Calculated properties

rock-salt PbSe, Hf_{Pb} center, dopant: Hf, 6.25%; PBEsol (remark: doubtful: the moment doesn't fit the electron count, so bands are partly filled on this k-mesh); total spin moment per cell 0.750 μ_B; maximum local spin moment 0.072 μ_B
In2Ga2S3Te3, sheet; HSE06; calculated widest band gap in the vicinity of the Fermi level 0.811 eV; calculated HOMO-LUMO gap 0.811 eV
YAlSi(110) slab (I41md), slab thickness = 7.2 Å; r2SCAN+SOC; electronic density of states near the Fermi level (within about 0.2 eV) 0.427 states/eV per atom
BaCuSn (P-6m2), Ag_{Cu} center, 1/8 substitution; LDA (remark: doubtful: it includes the strain energy of another functional's geometry); substitution energy E_sub -0.28 eV
beta-Mg2Si, Ga_{Mg} center, 1/16 substitution; optB88-vdW (remark: doubtful: it includes the strain energy of another functional's geometry); substitution energy E_sub 0.75 eV
PdAuSn6Sb2, (100) thin film, ~12 Å thick, indexed on the ordered crystal's axes, outermost Sn replaced by Pb; HSE06; work function φ 3.73 eV
Ba2SrCa(110) slab (P4mm), slab thickness = 16.9 Å; r2SCAN+D3(BJ)-ATM+SOC; electronic density of states near the Fermi level (within about 0.2 eV) 1.438 states/eV per atom
rock-salt TaC (Fm-3m), Pt_{Ta} center, 1/16 substitution; PET-OMat-S (machine-learned potential); substitution energy E_sub 4.59 eV
KGeF3 (P21/m); HSE06; atomic volume 19.7 Å³/atom
SnZnSe2 (Pmmn); HISS; calculated widest band gap in the vicinity of the Fermi level 0.710 eV; calculated HOMO-LUMO gap 0.710 eV
Nb4W3 (Cm); HSE06 (remark: doubtful: it includes the strain energy of another functional's geometry); E_f -0.04 eV/atom
Hf2Ti3MoSi4 (Pm); PET-OMat-S (machine-learned potential); B_0 152 GPa
YPd2Al3 (P6/mmm), V_{Pd}^0 center, 54-atom host supercell, chemical potentials taken from the elemental phases; PBEsol; defect formation enthalpy ΔH_f 2.56 eV
cubic CuCr2O4, O_{i}^0 center, 28-atom supercell; SOGGA; electronic density of states near the Fermi level (within about 0.4 eV) 0.505 states/eV per atom; spin polarization near the Fermi level 97.95 %; total spin moment per cell 20 μ_B; maximum local spin moment 2.644 μ_B
FeBi2SnO6(010) slab (P21/c), slab thickness = 9.0 Å; r²SCAN; γ_surf 0.75 J m-2
Mg2NiBr6 (C2/m), 2D form, 2 layers thick; r2SCAN+D3(BJ); hole effective mass m_h* harmonically averaged over directions 0.822 m0; maximum local spin moment 1.553 μ_B
Tl2PtCl5Br (I4mm), V_{Pt}^0 center, 36-atom supercell; HSE06; calculated widest band gap in the vicinity of the Fermi level 2.706 eV; calculated HOMO-LUMO gap 2.706 eV
ScNi2Zn10 (P-1), neutral Zn vacancy (site 5 of 6), 26-atom cell, from the pure elements; SevenNet-0 (machine-learned potential); defect formation enthalpy ΔH_f 0.90 eV
Hf2TeSe5 (Pm); rVV10; volumetric mass density 7.233 g/cc; avg. NN distance r_NN 2.680 Å; unit cell dimension a 5.464 Å; b 3.753 Å; length of lattice vector c 9.923 Å; ∠(a, c) of the conventional cell 97.08 degrees
In2Al2GaP4As (Imm2); r2SCAN+D4 (remark: doubtful: it includes the strain energy of another functional's geometry); excess enthalpy over a mechanical mixture of Imm2 In2Al3P4As and Imm2 In2Ga3P4As -2.924 meV/atom
GeSi3 (I-42d); PBEsol; atomic volume 20.6 Å³/atom
Ti4Co3Pd(11-20) slab (R-3m), slab thickness = 8.5 Å; r²SCAN (remark: doubtful); calculated band gap E_g 0.00 eV
MnRuCoSi (F-43m); PBEsol; elastic modulus C12 204.2 GPa; elastic modulus C44 137.0 GPa; maximum local spin moment 2.887 μ_B; isotropic Poisson ratio (VRH) 0.313; longitudinal sound velocity v_l (polycrystalline) 6.829 km s⁻¹; polycrystalline transverse sound velocity 3.560 km s⁻¹
Ti2ZrMoTe8 (P2/m), 2D form, 1 layer thick; r²SCAN (remark: not the ground state; doubtful: it includes the strain energy of another functional's geometry); E_f -0.68 eV/atom
MgB4 (Pnma); PBEsol; calculated band gap E_g 0.33 eV
Au14AgAl (P4/mmm), Al_{Au}^0 center (site 3 of 5), 32-atom supercell; r²SCAN; average outward movement of the atoms coordinating the defect site -0.046 Å; greatest distance moved by any host atom 0.107 Å
Ga3Al2As5(100) slab (I-4m2), slab thickness = 8.0 Å; PBEsol; E_vac − E_CBM 4.18 eV
La2Pd3IrSn4 (P-4m2), V_{La}^0 center, 30-atom supercell; rev-vdW-DF2; electronic density of states near the Fermi level (within about 0.4 eV) 0.564 states/eV per atom
V7SiAl4C4 (Aem2), far configuration; SOGGA11 (remark: doubtful: it includes the strain energy of another functional's geometry); defect pairing energy (negative when pairing is favourable) -0.098 eV
Zr4IrPt (P4/mcc), V_{Ir}^0 center, 24-atom supercell; optPBE-vdW (remark: doubtful: the average over energy may be far from the value at the Fermi level itself, and can even change the other way); electronic density of states near the Fermi level (within about 0.4 eV) 1.255 states/eV per atom
CsLuTe2 (P63/mmc); PET-OMat-S (machine-learned potential); B_0 27 GPa
Hf2Zr2TaS10 (P-3m1), H_{i}^0 center, 45-atom host supercell, chemical potentials taken from the elemental phases; r2SCAN+D3(BJ); defect formation enthalpy ΔH_f 0.96 eV